Simulation summary

Within r2SCAN on HSE06 geometries, La on Hf's site next to La on Hf's site in HfO2 in Pca21 (charge -1, spin 1/2, about C1 symmetry, nucleus: O with 2 Hf at 1.99 to 2.13 Å, 1 O at 2.25 Å and 1 La at 2.58 Å, 2.25 Å from the atom with the most spin) (remark: this charge is never the stable one; the defect's images may have set the spin's place; the electron may be partly the host's own) is found to have an electric quadrupole interaction constant eQV_zz/h of O-17 of -6.66 MHz and a local spin population from Voronoi analysis of 0.406 electrons.